tetragonal ZrHfSi2O8 in #119, neutral Si monovacancy (site 2 of 2), 36-atom simulation cell
functional: r2SCAN+D3(BJ)
M_tot per cell: 4 μ_B
maximum site-projected spin moment: 0.830 μ_B

TiPBr, neutral P antisite on the Ti site in a sheet, 36-atom simulation cell
functional: PBEsol
remark: doubtful
M_tot per cell: 0.500 μ_B
maximum site-projected spin moment: 0.031 μ_B

CoNiAl in P3m1, neutral Ni-on-Co antisite, 27-atom cell
functional: PBEsol
remark: doubtful
M_tot per cell: 8.932 μ_B

NaLiSbNbO6 in R3, Mo substituting for Sb, 1 in 4
functional: PBEsol
M_tot per cell: 0.937 μ_B
maximum site-projected spin moment: 0.606 μ_B

rhombohedral ZnSiN2 in #160, neutral Zn monovacancy, 28-atom simulation cell
functional: r²SCAN
remark: doubtful
M_tot per cell: 2 μ_B

tetragonal Ca2BaNSb in #123, O at the N position, with 25% oxygen
functional: HSEsol
remark: doubtful
M_tot per cell: 0.266 μ_B
maximum site-projected spin moment: 0.018 μ_B

monoclinic GeSi2N4 in #6, neutral N monovacancy (site 2 of 8), 28-atom simulation cell
functional: LDA
remark: doubtful
M_tot per cell: 0.126 μ_B
maximum site-projected spin moment: 0.018 μ_B

rhombohedral gallium aluminum oxide GaAlO3 in #155, neutral Ga monovacancy, 40-atom simulation cell
functional: r²SCAN
M_tot per cell: 3 μ_B
maximum site-projected spin moment: 0.552 μ_B

α-PbO2-type GeO2, N at the O position, 1/16 substitution
functional: mBJ
M_tot per cell: 1 μ_B
maximum site-projected spin moment: 0.663 μ_B

InGa5N6 in Cm, C substituting for N (site 1 of 6), 1 in 18
functional: PBE+D3
M_tot per cell: 1 μ_B
maximum site-projected spin moment: 0.513 μ_B

monoclinic tantalum niobium oxide TaNbO5 in #8, neutral interstitial H atom, 28-atom simulation cell
functional: PBE
remark: doubtful
M_tot per cell: 0.406 μ_B
maximum site-projected spin moment: 0.108 μ_B

cubic gallium aluminum nitride Ga3AlN4 in #215, neutral Al monovacancy, 32-atom simulation cell
functional: PBE
M_tot per cell: 3 μ_B
maximum site-projected spin moment: 0.463 μ_B

tetragonal LiNaAsPN4 in #82, neutral Li monovacancy, 32-atom simulation cell
functional: PBE
M_tot per cell: 0.938 μ_B
maximum site-projected spin moment: 0.111 μ_B

trigonal GeSi5C6 in #156, P at the C position (site 6 of 6), 1/24 substitution
functional: PBEsol+D3(BJ)
remark: doubtful
M_tot per cell: 0.189 μ_B
maximum site-projected spin moment: 0.009 μ_B

monoclinic hafnium titanium oxide HfTiO4 in #11, neutral Hf monovacancy, 24-atom simulation cell
functional: r²SCAN
remark: doubtful
M_tot per cell: 2 μ_B
maximum site-projected spin moment: 1.236 μ_B

tetragonal zinc tin oxide ZnSn3O4 in #107, Ga at the Zn position, 1/4 substitution
functional: LDA+U
M_tot per cell: 0.927 μ_B
maximum site-projected spin moment: 0.221 μ_B